When Sc6O3N2 (space group C2/m) is calculated with HSE06, the heat of formation is -2.5 eV/atom. We ran PBEsol+D3(BJ) on ZnIn₃AsSe₄ (space group P1) (P1 order with 44% unlike pairs) (remark: doubtful: it includes the strain energy of another functional's geometry) and found that its heat of formation is -0.4 eV/atom. When ordered In₀.₂₅Al₀.₇₅P₀.₇₅As₀.₂₅ (space group P3m1) is calculated with LDA (remark: doubtful: it includes the strain energy of another functional's geometry), the heat of formation is -0.5 eV/atom. We ran LAK on MgMnNi₂N (space group P4/mmm) (remark: doubtful) and found that its heat of formation is -0.2 eV/atom. When VRe (space group R3̄m) is calculated with r2SCAN, the heat of formation is 0.0 eV/atom. We ran BEEF-vdW on CaZrPb₂O₆ (space group F4̄3m) (remark: doubtful: it includes the strain energy of another functional's geometry) and found that its heat of formation is -2.0 eV/atom. When ordered V₃Al₀.₅Ga₀.₅ (space group P4̄m2) is calculated with SevenNet-0 (machine-learned potential), the heat of formation is -0.2 eV/atom. We ran HSE06 on HfZr₂Pt₄As₄ (space group I4̄2m) and found that its heat of formation is -1.0 eV/atom. When HfTiSi4C6 (space group Cm) is calculated with LDA (remark: doubtful: it includes the strain energy of another functional's geometry), the heat of formation is -0.1 eV/atom. We ran HSE06 on Al₂BN₂P (space group P3m1) (remark: doubtful: it includes the strain energy of another functional's geometry) and found that its heat of formation is -0.8 eV/atom. When ordered MnAl₀.₅Ga₀.₅ (space group P4/mmm) is calculated with r2SCAN, the heat of formation is -0.3 eV/atom. When UGeS (space group P4/nmm) is calculated with MACE-MPA-0 (machine-learned potential), the heat of formation is -1.0 eV/atom. When ZrAlGe (space group Cmcm) is calculated with MS2 (remark: doubtful: it includes the strain energy of another functional's geometry), the heat of formation is -0.6 eV/atom. When BaIn₄Sb₂ (space group C2/m) is calculated with PET-OMAD-S (machine-learned potential), the heat of formation is -0.3 eV/atom. We ran PBE on W₂NiC₂ (space group P4/mbm) and found that its heat of formation is 0.4 eV/atom. When Hf₈Cr (space group I4/mmm) is calculated with r2SCAN, the heat of formation is 0.2 eV/atom. We ran PBEsol on Ag₃AuIn₈ (space group I4₁22) and found that its heat of formation is -0.1 eV/atom. When NaIrS₂ (space group P3̄m1) is calculated with RPA@r²SCAN, the heat of formation is -0.9 eV/atom. When Cs2SiCl5Br (space group I4mm) is calculated with mBEEF, the heat of formation is -1.7 eV/atom. We ran HSE06 on HgIrF₆ (space group R3̄) and found that its heat of formation is -1.6 eV/atom. When MgSn₄Te₅ (space group I4/m) is calculated with r2SCAN, the heat of formation is -0.4 eV/atom. When W6S3O (space group Amm2) is calculated with SCAN (remark: doubtful: it includes the strain energy of another functional's geometry), the heat of formation is -0.1 eV/atom. When MnFePtNi (space group Pmmm) is calculated with AM05, the heat of formation is -0.1 eV/atom. When Pd₆NiIn₂ (space group C2/m) is calculated with PBEsol, the heat of formation is -0.3 eV/atom.